## Ta(CH$_3$)$_3$Cl$_2$ adsorbed on Al-terminated Al$_3$Ta(110) with 17.2 × 10¹⁴ atoms/cm² of predeposited Al, 1.4 nm² cell
RPBE//rev-vdW-DF2 results
remark: the same calculation in rev-vdW-DF2 missed its lab check on clean surfaces; it binds differently on the clean surface
E$_{ads}$ − E$_{ads}$(clean surface), positive if weaker: 0.08 eV

## Al(C$_2$H$_5$)$_3$ on Al/Sc-terminated Al$_3$Sc(111) with preadsorbed acac (2.5 nm⁻²), 2.03 nm² cell, acac: acetylacetonate
RPBE//rev-vdW-DF2 results
remark: the same calculation in rev-vdW-DF2 missed its lab check on clean surfaces; the clean surface's cell may differ in width
E$_{ads}$ − E$_{ads}$(clean surface), positive if weaker: 1.17 eV

## CH$_3$OH on (211)-oriented iridium with a preadsorbed MeCp density of 1.6 × 10¹⁴ cm⁻², 1.82 nm² cell
rev-vdW-DF2 results
remark: this method missed its lab check on clean surfaces; the clean surface's cell may differ in width
E$_{ads}$ − E$_{ads}$(clean surface), positive if weaker: 0.12 eV

## Al(N(CH3)2)3 adsorbed on Al/Ni-terminated NiAl(110) precovered with 4.3 N(CH3)2 per nm², 1.64 nm² cell
r²SCAN+rVV10//rev-vdW-DF2 results
remark: the same calculation in rev-vdW-DF2 missed its lab check on clean surfaces; the search may have missed a lower arrangement of the layer; it binds differently on the clean surface
E$_{ads}$ − E$_{ads}$(clean surface), positive if weaker: 2.05 eV

## SiH$_3$SiH$_2$SiH$_2$_ad on the mixed Co–Si termination of CoSi(100) already covered by Si adatoms at an areal density of 13.7 nm⁻², 1.17 nm² cell
RPBE//rev-vdW-DF2 results
remark: the same calculation in rev-vdW-DF2 missed its lab check on clean surfaces; an adsorbate has partly split; an adsorbed state may be short-lived; the clean surface was searched harder than the layer
E$_{ads}$ − E$_{ads}$(clean surface), positive if weaker: 1.77 eV

## SiH$_2$I on the Ni-terminated (100) surface of δ-Ni$_2$Si (axes b < a < c) bearing 2.9 PF$_3$ species per nm², 1.05 nm² cell
RPBE//rev-vdW-DF2 results
remark: the same calculation in rev-vdW-DF2 missed its lab check on clean surfaces; the layer rearranges into a higher form than its reference, and a lower one may exist; a pose with a barely broken bond is lower; an adsorbed state may be short-lived
E$_{ads}$ − E$_{ads}$(clean surface), positive if weaker: 0.69 eV

## SiH$_2$Cl$_2$ on TaSi$_2$(10$\bar{1}$2) with Si termination and an I precoverage of 6.5 per nm², 1.53 nm² cell
r²SCAN+rVV10//rev-vdW-DF2 results
remark: the same calculation in rev-vdW-DF2 missed its lab check on clean surfaces; the surface itself rearranges; an adsorbed state may be short-lived; it may split as it lands; the search may have missed a lower arrangement of the layer; it binds differently on the clean surface
E$_{ads}$ − E$_{ads}$(clean surface), positive if weaker: 0.50 eV

## WO2Cl2 adsorbed on Si-terminated tetragonal WSi2(112) precovered with 5.6 I per nm², 1.24 nm² cell
rev-vdW-DF2 results
remark: this method missed its lab check on clean surfaces; the surface itself rearranges; the layer rearranges into a lower form than its reference; an adsorbed state may be short-lived; it may split as it lands; may include a further rebuilding of the surface
E$_{ads}$ − E$_{ads}$(clean surface), positive if weaker: 1.69 eV

## Mo((CH3)3CN)2(N(CH3)2)2 adsorbed on Mo(321) precovered with 7.8 H per nm², 1.67 nm² cell
rev-vdW-DF2 results
remark: this method missed its lab check on clean surfaces; an adsorbed state may be short-lived
E$_{ads}$ − E$_{ads}$(clean surface), positive if weaker: 0.49 eV

## SiH$_3$N(CH$_3$)$_2$ on Mo$_3$Si(110) with Si termination and an I precoverage of 5.9 per nm², 1.35 nm² cell
rev-vdW-DF2 results
remark: this method missed its lab check on clean surfaces; it binds differently on the clean surface
E$_{ads}$ − E$_{ads}$(clean surface), positive if weaker: 1.88 eV

## atomic I on the (111) facet of Rh precovered with 1.9 MeCp ligands per square nanometre, 1.57 nm² cell
r²SCAN+rVV10//rev-vdW-DF2 results
remark: the same calculation in rev-vdW-DF2 missed its lab check on clean surfaces; the slab's lower magnetic state isn't used; the clean surface's cell may differ in width
E$_{ads}$ − E$_{ads}$(clean surface), positive if weaker: 0.07 eV

## Ti(CH$_3$)Cl$_3$ coadsorbed with a pre-existing N(CH$_3$)$_2$ adlayer (3.7 per nm²) on Si-terminated C54-TiSi$_2$(111), 1.36 nm² cell
RPBE//rev-vdW-DF2 results
remark: the same calculation in rev-vdW-DF2 missed its lab check on clean surfaces; an adsorbed state may be short-lived; it binds differently on the clean surface
E$_{ads}$ − E$_{ads}$(clean surface), positive if weaker: -0.03 eV

## HCOO adsorbed on Ru(10-15) precovered with 1.8 PhEt per nm², 1.69 nm² cell, PhEt: ethylbenzene
optB88-vdW//rev-vdW-DF2 results
remark: the same calculation in rev-vdW-DF2 missed its lab check on clean surfaces; the clean surface's cell may differ in width
E$_{ads}$ − E$_{ads}$(clean surface), positive if weaker: -0.24 eV

## Al(C2H5)3 adsorbed on Al-terminated RuAl(100) precovered with 2.5 Me-amd per nm², 1.61 nm² cell, Me-amd: N,N'-dimethylacetamidinate
optB88-vdW//rev-vdW-DF2 results
remark: the same calculation in rev-vdW-DF2 missed its lab check on clean surfaces; the clean surface's cell may differ in width
E$_{ads}$ − E$_{ads}$(clean surface), positive if weaker: 0.58 eV

## SiHCl$_3$ on Ni/Si-terminated NiSi(111) with 7.8 preadsorbed Ni atoms/nm², 1.16 nm² cell
RPBE//rev-vdW-DF2 results
remark: the same calculation in rev-vdW-DF2 missed its lab check on clean surfaces; an adsorbed state may be short-lived; it may split as it lands; it binds differently on the clean surface
E$_{ads}$ − E$_{ads}$(clean surface), positive if weaker: -0.81 eV

## Al(CH3CH(CH2)CH3)3 adsorbed on Al-terminated θ-CuAl2(001) precovered with 1.6 hfac per nm², 1.83 nm² cell, hfac: hexafluoroacetylacetonate
r²SCAN+rVV10//rev-vdW-DF2 results
remark: the same calculation in rev-vdW-DF2 missed its lab check on clean surfaces; the surface itself rearranges; it may split as it lands; an adsorbed state may be short-lived; it binds differently on the clean surface
E$_{ads}$ − E$_{ads}$(clean surface), positive if weaker: 0.41 eV

## N(CH3)2 adsorbed on Si-terminated tetragonal MoSi2(112) precovered with 1.2 N(CH3)2 per nm², 1.65 nm² cell
optB88-vdW//rev-vdW-DF2 results
remark: the same calculation in rev-vdW-DF2 missed its lab check on clean surfaces; the clean surface's cell may differ in width
E$_{ads}$ − E$_{ads}$(clean surface), positive if weaker: 0.01 eV

## Al(CH3)3 adsorbed on Al-terminated Al3Ti(110) precovered with 15.0 F per nm², 1.4 nm² cell
RPBE//rev-vdW-DF2 results
remark: the same calculation in rev-vdW-DF2 missed its lab check on clean surfaces; the surface itself rearranges; an adsorbed state may be short-lived; the layer has a lower arrangement that the search missed; may include a further rebuilding of the surface; it binds differently on the clean surface
E$_{ads}$ − E$_{ads}$(clean surface), positive if weaker: -0.26 eV

## Si$_2$Cl$_6$ on CoSi$_2$(111) with Si termination and an Co precoverage of 5.4 per nm², 1.12 nm² cell
optB88-vdW//rev-vdW-DF2 results
remark: the same calculation in rev-vdW-DF2 missed its lab check on clean surfaces; it binds differently on the clean surface
E$_{ads}$ − E$_{ads}$(clean surface), positive if weaker: -0.58 eV

## SiH3N(CH3)2 adsorbed on Si-terminated IrSi(011) (axes b < a < c) precovered with 2.5 CH2CHCH2 per nm², 1.57 nm² cell
rev-vdW-DF2 results
remark: this method missed its lab check on clean surfaces; the layer rearranges into a higher form than its reference, and a lower one may exist; it may split as it lands; a pose with a barely broken bond is lower; an adsorbed state may be short-lived
E$_{ads}$ − E$_{ads}$(clean surface), positive if weaker: 1.08 eV

## SiH$_2$I on NbSi$_2$(10$\bar{1}$2) with Si termination and an F precoverage of 16.3 per nm², 1.53 nm² cell
RPBE//rev-vdW-DF2 results
remark: the same calculation in rev-vdW-DF2 missed its lab check on clean surfaces; the surface itself rearranges; the layer rearranges into a higher form than its reference, and a lower one may exist; an adsorbed state may be short-lived; a bond is so stretched that an adsorbate may be little more than its pieces; the layer has a lower arrangement that the search missed; may include a further rebuilding of the surface; the clean surface was searched harder than the layer
E$_{ads}$ − E$_{ads}$(clean surface), positive if weaker: 1.82 eV

## SiH4 adsorbed on Si-terminated MnP-type RhSi(011) (axes b < a < c) precovered with 4.4 CH2CHCH2 per nm², 1.58 nm² cell
rev-vdW-DF2 results
remark: this method missed its lab check on clean surfaces; it binds differently on the clean surface
E$_{ads}$ − E$_{ads}$(clean surface), positive if weaker: 0.18 eV

## CH$_3$C(C)NC on Al/Co-terminated CoAl(110) with 2.2 preadsorbed I atoms/nm², 0.91 nm² cell
rev-vdW-DF2 results
remark: this method missed its lab check on clean surfaces; the program warned about an electronic state
E$_{ads}$ − E$_{ads}$(clean surface), positive if weaker: -0.06 eV

## AlH$_3$(N(CH$_3$)$_3$)* on Al/Rh-terminated RhAl(110) precovered with 3.0 PF$_3$ nm⁻², 1.01 nm² cell
r²SCAN+rVV10//rev-vdW-DF2 results
remark: the same calculation in rev-vdW-DF2 missed its lab check on clean surfaces; it may split as it lands
E$_{ads}$ − E$_{ads}$(clean surface), positive if weaker: 0.14 eV